Calculated properties

crystal & space group & system & theory & surface energy [J/m2] \\
\hline
RuB2 & Pmmn & (100) surface, 7.1 Å film & PET-OMAD-S (machine-learned potential) & 2.8 \\